{"compound": "monoclinic hafnium oxide", "space_group": "P2₁/c", "system": "nitrogen in an interstitial position complexed with fluorine on the oxygen site, charge +1, spin 1/2, on the O site with 3 Hf at a mean 2.08 Å, about C1 symmetry, nucleus: O with 1 N at 1.39 Å and 3 Hf at 2.16 to 2.31 Å, 1.39 Å from the atom with the most spin", "method": "HSE06 hybrid DFT", "remark": "this charge is never the stable one", "¹⁷O HFC principal value A_ii (lowest in magnitude) [MHz]": 11.8, "principal component of A(¹⁷O) with the second-largest magnitude [MHz]": 15.7, "largest-magnitude principal value of the ¹⁷O hyperfine tensor [MHz]": -86.7, "A_iso^core(¹⁷O) [MHz]": 26.4}
{"compound": "quartz (silica)", "space_group": "P3₂21", "system": "phosphorus on the silicon site complexed with gallium on the silicon site, charge -1, spin 1/2, about C1 symmetry, nucleus: O with 2 Si at 1.62 Å, 4.13 Å from the atom with the most spin", "method": "HSE06 hybrid DFT", "remark": "this charge is never the stable one", "¹⁷O HFC principal value A_ii (lowest in magnitude) [MHz]": -3.77, "principal component of A(¹⁷O) with the second-largest magnitude [MHz]": -3.87, "largest-magnitude principal value of the ¹⁷O hyperfine tensor [MHz]": -9.11, "A_iso^core(¹⁷O) [MHz]": 1.24}